{"formula": "MgHf₃N₄", "sg": "I4/mmm", "xc": "mBEEF", "volume [Å³/atom]": 11.0}
{"formula": "MnRh5", "sg": "Cmmm", "xc": "DFT-PBEsol", "volume [Å³/atom]": 13.2}
{"formula": "Pt₄Zr₄CN", "sg": "C2/m", "xc": "DFT-PBEsol", "lowest optical phonon at the zone centre (negative if imaginary) [cm⁻¹]": -292.0}
{"formula": "NiAs-type IrSn", "case": "-1.5% isotropic strain within the (112̄0) plane", "xc": "DFT-r2SCAN", "strain normal to the (11-20) plane [%]": 1.833}
{"formula": "RhNi₃Cu₄", "sg": "I4/mmm", "xc": "MACE-MPA-0 (machine-learned potential)", "lowest optical phonon at the zone centre (negative if imaginary) [cm⁻¹]": 116.7}
{"formula": "K₃Nb₂S₁₁", "sg": "C2/c", "xc": "DFT-PBEsol", "remark": "without LO-TO splitting", "highest zone-center phonon [cm-1]": 517}
{"formula": "KLiWO₄", "sg": "I4̄", "xc": "DFT-PBEsol", "volume [Å³/atom]": 18.9}
{"formula": "PdAlCl₆", "sg": "P1̄", "case": "in the PdGaCl₆ lattice", "xc": "DFT-r2SCAN", "calculated band gap [eV]": 0.00}
{"formula": "Mg₂GeTe₄", "sg": "I4̄2m", "xc": "GW (G₀W₀@PBE)", "calculated band gap [eV]": 2.03}
{"formula": "beta-MoSi₂", "sg": "P6₂22", "case": "[112̄0] axis strained by -1.5%, remaining dimensions unchanged", "xc": "DFT-r2SCAN", "median energy of the optical transitions [eV]": 3.408, "energy relative to the unstrained cell [meV/atom]": 4.399, "uniaxial stress, positive in tension [GPa]": -7.016}
{"formula": "K2NaHfOF5", "sg": "I4mm", "xc": "DFT-r2SCAN", "volume [Å³/atom]": 15.4}
{"formula": "Sr4BiBr5", "sg": "C2/m", "xc": "DFT-HSE06", "calculated band gap [eV]": 1.92}
{"formula": "ordered Si₀.₅Ge₀.₃₇₅Sn₀.₁₂₅", "sg": "Pmm2", "case": "+1.5% isotropic strain within the (010) plane", "xc": "GW (G₀W₀@PBE)", "calculated smallest direct gap [eV]": 0.831}
{"formula": "ordered ZnS₀.₆₂₅Se₀.₂₅Te₀.₁₂₅", "sg": "P3m1", "case": "-1.5% isotropic strain within the (0001) plane", "xc": "DFT-PBEsol", "onset of strong absorption (10 per μm) [eV]": 3.045, "reflectance at 589 nm [%]": 24.54, "refractive index at 589 nm": 2.958, "extinction coefficient at 589 nm": 0.118, "refractive index at 193 nm": 1.974, "extinction coefficient at 193 nm": 2.343}
{"formula": "Co4CuSn5", "sg": "P4/mmm", "xc": "PBEsol+SOC", "density of states within about 0.2 eV of the Fermi level [states/eV per atom]": 0.765, "largest spin moment on one atom [μB]": 0.645, "largest orbital moment on one atom, in size [μB]": 0.044}
{"formula": "TaTi₂Se₆", "sg": "C2/m", "case": "-2.4% isotropic strain within the (001) plane", "xc": "HSE06+D3(BJ)", "density of states within about 0.2 eV of the Fermi level [states/eV per atom]": 0.292, "energy relative to the unstrained cell [meV/atom]": 7.321, "mean in-plane stress, positive in tension [GPa]": -2.322}